Calculated properties

With r2SCAN ΔSCF on r2SCAN+rVV10 geometries, we obtain for an O atom (in C2H6AlO3; bonded to H and O; donating an H bond to O) of the adsorbed product of the step O-AlMe2* + O3 → O-AlMe(CH2-OOOH)* (earlier: AlMe3 monomer binds at O-H and loses Me as CH4) on hydroxylated α-cristobalite SiO2(101) (single silanols, 4.9 OH/nm²) (coverage 0.61 per nm²) (remark: its lab check passed, but had no case like this; the product may have lower forms) an initial-state component of the O 1s binding energy shift with respect to the substrate line of 1.28 eV.